| formula | symmetry | system | theory | remark | result |
|---|---|---|---|---|---|
| Si27C18O45H54 model of porous organosilicate glass (SiCOH) with two methyls for every three silicon atoms | - | reaction Si-CH3 + HBr → Si-Br + CH4 of one molecule with one Si-CH3 bond, TS structure, single representative site, starting from Si-C length 1.84 Å, attacked Si coordination 3 O + 1 C, leaving C coordination 3 H + 1 Si, angles at C of 110, 111 and 112 deg to the bond | r2SCAN+rVV10 | the glass is a bond-switching model | imaginary wavenumber with the rest of the glass held still 113 cm-1; distance from the attacked Si to the leaving C 2.42 Å; distance from the attacked Si to the molecule's Br 2.99 Å; distance from the molecule's Br to the transferred H 2.18 Å; distance from the leaving C to the transferred H 1.15 Å |
| the reaction Ru(C6H6)(chd)* + O* → Ru(chd)* + cyclo[CH(O)CHCHCHCHCH]* on Ru(0001) precovered with 5.0 O per nm² | - | 1.59 nm² cell, chd: 1,3-cyclohexadiene | harmonic transition-state theory on r2SCAN+rVV10//rev-vdW-DF2 | the same calculation in rev-vdW-DF2 missed its lab check on clean surfaces' barriers; only an estimate, as no saddle converged; may be too fast, as any rise to the separated fragments isn't counted | log10 of the forward rate constant in s⁻¹ (200 °C, per site at unit coverages) -0.3; log10 of the forward rate constant in s⁻¹ (300 °C, per site at unit coverages) 1.9; log10 of the forward rate constant in s⁻¹ (400 °C, per site at unit coverages) 3.5 |
| rutile (titanium dioxide) | - | Ir_Ti center, N↑ − N↓ equivalent to 1 μB at q = 0 and 0 μB at q = -1 | hybrid DFT (HSE06) | depends on the cell's size; such values missed their lab check | emission width at 0 K (electron capture at charge 0) 0.43 eV |
| fourth transition state in the aqueous cleavage of the Si-N bond of Si(OSiH3)2(NH2)-NHSiH3 (a cluster model of silicon oxynitride) by H2F3⁻ | - | 3 further explicit waters, etchant at 1 mol/L, associative path; at this point: Si-N breaks | B3LYP-D4/C-PCM | - | Si-N distance (bond to the leaving group) 2.877 Å; magnitude of the imaginary frequency 81 cm-1 |
| cubic diamond (carbon) | - | Pd_C center, charge q = 0, electron spin 1, symmetry ≈ C_3v | DD-PBE0 on HSE06 geometries | - | net spin on all the C atoms 1.50 electrons; net spin on all the Pd atoms 0.50 electrons |
| perovskite BaZrO3 with 1 Cd for Ba in 8 formula units | - | stress-free, space group Pm, pseudocubic axes a ≤ b ≤ c | DFT (LDA) | not checked against measurements; the cell is polar, so this may be a frozen ferroelectric's response; includes local shifts around the defects | ionic polarization from formal charges 10.5 μC/cm² |
| hydroxylated monoclinic-phase HfO2(-111) at 2.3 terminal OH, 2.3 bridging OH and 2.3 H2O per nm² | - | reaction O-H* + Hf(NMe2)4 → O-Hf(NMe2)3* + HNMe2 (first ligand exchange), 1.31 nm² surface cell | r2SCAN+rVV10 | - | theoretical gap of the thin slab with its surface states (before the step) 4.82 eV; theoretical gap of the thin slab with its surface states (at the transition state) 3.41 eV; theoretical gap of the thin slab with its surface states (after the step, with any gaseous product gone) 3.42 eV |
| osmium (Os) | P63/mmc, #194 | interstitial nitrogen diffusion | r2SCAN+rVV10 on rescaled r2SCAN geometries | the same calculation in r2SCAN missed its lab check on diffusivities; reaching this path from the most stable site may cost more | migration barrier for diffusion in three dimensions (without zero-point energy) 1.71 eV; migration barrier for diffusion in three dimensions (with zero-point energy from r2SCAN) 1.66 eV |